Calculated properties

## InGaTe2 (space group R-3m), (11-20) surface, 6.3 Å film
PBEsol results
mean density of states in a window of roughly ±0.2 eV centred on EF: 0.278 states/eV per atom

## MnP-type IrSi (space group Pnma)
r2SCAN results
mean density of states in a window of roughly ±0.2 eV centred on EF: 0.370 states/eV per atom